Computed values

When the neutral Yᵢ defect in orthorhombic AgYS₂ [#62] (32-atom host supercell, chemical potentials taken from the elemental phases) is calculated with DFT-PBEsol, the formation energy is -0.8 eV.
We ran HSEsol on the neutral Ba_{La} defect in trigonal La₂BaSe₃ [#164] (24 atoms/cell) and found that its density of states within about 0.4 eV of the Fermi level is 0.319 states/eV per atom.
When rhombohedral HfBi₂SrS₆ [#146] is calculated with DFT (r2SCAN), the hole mass (harmonic mean over directions) is 0.582 m_e.
We ran WC on the (111) facet of body-centered cubic strontium (t_film = 10.8 Å) and found that its density of states within about 0.2 eV of the Fermi level is 0.679 states/eV per atom.
We ran PET-OMat-S (machine-learned potential) on Li3PSe4 [Pmn21] and found that its bulk modulus is 25 GPa.
We ran DFT-PBEsol on the (100) facet of tetragonal IrCs₂ClBr₅ [#107] (t_film = 11.0 Å) and found that its calculated band gap is 0.0 eV.
When a neutral Ge vacancy in Ba2GeO2Te2 [P21/m] (28-atom cell) is calculated with hybrid DFT (HSE06), the calculated widest gap near the Fermi level is 1.143 eV and the calculated gap between filled and empty levels is 1.143 eV.
When the (101̄1) facet of rhombohedral Al₂HfSc₄ [#166] (t_film = 8.2 Å) is calculated with DFT (r2SCAN), the work function is 2.9 eV.